First-principles data

HCOOH* → HCOO* + H* on Ru(101̄5) was studied in rev-vdW-DF2 (remark: not checked against measurements), where its ΔE of reaction with adsorbates at infinite separation equals -1.26 eV.